Compound & Symmetry & System & Theory & Remark & Result \\
\hline
KMg2InSe2S2 & Fmm2 & - & DFT-r2SCAN & - & electron effective mass 0.26 m0 \\
tetragonal LaNi$_{2}$P$_{2}$ & I4/mmm, tetragonal & biaxial ε$_{∥}$ = +2%, (001) plane & PET-MAD-S 1.6 (machine-learned potential) & doubtful: it relaxed to a cell whose proportions differ from the given one's by over 8% & energy difference ΔE with respect to the unstrained lattice 6.420 meV per atom; mean in-plane stress σ$_{∥}$ (positive = tensile) 3.068 GPa \\
monoclinic ordered Al$_{0.5}$In$_{0.5}$P & Cm, monoclinic & - & DFT-r2SCAN & - & Hill shear modulus 41.40 GPa; Young's modulus (Voigt–Reuss–Hill average) 105.7 GPa; ω$_{max}$(Γ) of the simulation cell 424.1 cm^-1; ΔH$_{mix}$ relative to InP (P63mc) and AlP (P63mc) 18.87 meV per atom; VRH Poisson's ratio 0.277; estimated Vickers hardness (empirical correlation) 6.252 GPa \\
MnCo2Pd & P4mm & at 3 GPa & r2SCAN+rVV10 & - & cell volume per atom 12.4 Å³ per atom \\
tetragonal InAl$_{2}$PAs$_{2}$ & I$\bar{4}$m2, tetragonal & - & DFT-PBEsol & - & electron effective mass 0.11 m0 \\
monoclinic ZrGeO$_{4}$ & C2/m, monoclinic & in the TiGeO$_{4}$ lattice & DFT-HSE06 & - & calculated E$_{g}$^dir 5.780 eV \\
tetragonal Ti$_{2}$InSi & P4/mmm, tetragonal & - & DFT-PBEsol & - & bulk resistivity × MFP, basal plane 12.84 10⁻¹⁶ Ω m²; out-of-plane (c-axis) ρλ product 25.65 10⁻¹⁶ Ω m²; VRH Poisson's ratio 0.326; polycrystalline longitudinal sound velocity 5.551 km/s; transverse elastic wave velocity in the polycrystal 2.823 km/s; Θ$_{D}$ (elastic) 372.1 K \\
Ca2NCl & P63/mmc & - & DFT-HSE06 & - & calculated E$_{g}$^dir 3.613 eV \\
triclinic MgGa$_{2}$Se$_{3}$Te & P1, triclinic & +0.75% uniaxial strain parallel to [010] & SCAN+rVV10 & - & cell volume per atom 26.9 Å³ per atom \\
monoclinic Hf$_{4}$NbVC$_{6}$ & C2/m, monoclinic & - & DFT-r2SCAN & - & mean distance d$_{avg}$ of the 6 nearest atoms from the V site 2.200 Å \\
IrRh2Zn & I-4m2 & - & HISS & - & calculated E$_{g}$ 0.00 eV \\
tetragonal MgHgZn$_{2}$Se$_{4}$ & P$\bar{4}$m2, tetragonal & biaxial ε$_{∥}$ = -1.5%, (001) plane & DFT-r2SCAN & - & cell volume per atom 24.9 Å³ per atom \\
rhombohedral Mg$_{3}$ZnSn$_{2}$O$_{8}$ & R$\bar{3}$m, rhombohedral & - & DFT-PBEsol & - & cell volume per atom 11.4 Å³ per atom \\
HYSe2 & R3m & - & DFT-r2SCAN & - & cell volume per atom 24.9 Å³ per atom \\
tetragonal Pt$_{2}$NiIn & P4/mmm, tetragonal & - & DFT-PBEsol & - & heat of formation -0.31 eV per atom \\
tetragonal CsRbCa$_{2}$Bi$_{2}$ & P4mm, tetragonal & - & DFT-r2SCAN & doubtful & directionally averaged hole effective mass (harmonic mean) 2.407 m0 \\